Computed values

Experiment gives W (Im-3m) a mean surface energy of 2.9 J/m² (crystal-vapor).
Q: What does revPBE give for tungsten (110) (film thickness 11.2 Å) (remark: doubtful: it includes the strain energy of another functional's geometry)?
A: The surface energy is 3.13 J m⁻².

Q: What does DFT-PBE give for Al<sub>2</sub>CTe (11-20) (space group #160) (film thickness 11.0 Å)?
A: The surface energy is 0.33 J m⁻².

Q: What does MACE-MPA-0+D3(BJ) (machine-learned potential) give for the (110) surface of HfZrO4 (space group I41/a) (7.1 Å film)?
A: The surface energy is 1.30 J m⁻².

Q: What does PBE+D3 give for ordered Mg<sub>0.2</sub>Hg<sub>0.8</sub>S (100) (space group #119) (film thickness 6.2 Å) (remark: doubtful: it includes the strain energy of another functional's geometry)?
A: The surface energy is 0.60 J m⁻².